Computed values

Ga3Hf (Fmmm) | LDA | density of states within about 0.4 eV of the Fermi energy 0.276 states/eV per atom
Au4ZrSc5 (P4/mmm), (110) surface, d_slab = 9.4 Å | SOGGA (remark: doubtful: it includes the strain energy of another functional's geometry) | surface formation energy 1.35 J/m^2